DFT results

CoPt7 in Fm-3m, neutral Pt vacancy
functional: r²SCAN with the RPA's correction
RPA-corrected E_f(V_Pt): 1.10 eV